{"compound": "Ta₂NiRh₃", "space_group": "C2, #5", "method": "DFT (LDA)", "remark": "doubtful: it includes the strain energy of another functional's geometry", "TaRh₂–TaNi₂ mixing energy (Immm endmembers as reference) [meV per atom]": 10.39}
{"compound": "Ta2Ni3Rh", "space_group": "Amm2", "method": "RPA@r2SCAN", "remark": "doubtful: it includes the strain energy of another functional's geometry", "TaRh₂–TaNi₂ mixing energy (Immm endmembers as reference) [meV per atom]": -8.540}